Calculated properties

Calculations on orthorhombic Ag2Co2AlGaO6 (space group Pmm2, no. 25) ((001) biaxial strain, ε = +2.4%) with PBEsol (remark: not the ground state) yield a density of states within about 0.4 eV of the Fermi energy of 0.481 states/eV per atom, a spin polarisation in the vicinity of the Fermi level of -88.65 % and a largest on-site spin moment of 2.565 μ_B.
Calculations on trigonal chromium molybdenum nitride CrMoN2 (space group P3m1, no. 156) (ordered P3m1 structure with 19% unlike-atom pairs) with r2SCAN yield a density of states within about 0.4 eV of the Fermi energy of 0.602 states/eV per atom.